Computed values

At the r²SCAN ΔSCF on r²SCAN+rVV10 geometries level, a surface Al atom (bonded to F and 3 N; 1.7 Å below the adsorbate-free surface's top heavy atom) beside reacted SiMe3Cl (split into C3H9Si (on F) and Cl (on Al)) on AlN(0001), with three F for every four top Al atoms (coverage 1.00 per nm²) (remark: its lab check passed, but had no case like this; the slab has an unscreened polarization field; other products may be lower) shows a final-state (screening) part of the Al 2p3/2 shift (relative to the substrate's own line) of 0.42 eV.